First-principles data

According to r²SCAN, GaV₆As in Pm3̄, #200 has an absorption cross section per particle volume (C_abs/V) for a small sphere immersed in water, 400 to 700 nm of 10 μm²/μm³ and an absorption cross section per particle volume (C_abs/V) for a small sphere immersed in water, 700 to 1350 nm of 3.6 μm²/μm³.
At the r²SCAN level, MoWVNb in F4̄3m, #216 shows an absorption cross section per particle volume (C_abs/V) for a small sphere immersed in water, 400 to 700 nm of 11 μm²/μm³ and an absorption cross section per particle volume (C_abs/V) for a small sphere immersed in water, 700 to 1350 nm of 4.4 μm²/μm³.